Calculated properties

Pr2HfAs2F4 [P-3m1] was studied in DFT-PBEsol, where its energy to lift an f electron into the empty bands, in the Hubbard-I limit equals 6.0 eV. K2SrV4O12 [P4/nbm, No. 125] was studied in DFT (r2SCAN), where its bulk modulus equals 44 GPa. lanthanum oxide [P-3m1, No. 164] (temperature: 300) was studied in Boltzmann equation in PET-MAD, on a structure that the potential relaxed and DFT didn't, where its mean lattice thermal conductivity at 300 K by the Boltzmann equation in a learned potential equals 3.02 W/(m K), its lattice thermal conductivity in its best direction at 300 K by the Boltzmann equation in a learned potential equals 3.23 W/(m K), its lattice thermal conductivity in its worst direction at 300 K by the Boltzmann equation in a learned potential equals 2.61 W/(m K), its ratio of the best direction's lattice thermal conductivity to the worst's at 300 K by the Boltzmann equation in a learned potential equals 1.24, its mean lattice thermal conductivity with one isotope of each element at 300 K by the Boltzmann equation in a learned potential equals 3.02 W/(m K) and its mean width of the phonons, as a share of their frequency, at 300 K by the Boltzmann equation in a learned potential equals 4.77 %. the Y2ZrB6 (10-13) surface [P6/mmm, No. 191] was studied in DFT (r2SCAN), where its surface energy equals 2.14 J/m².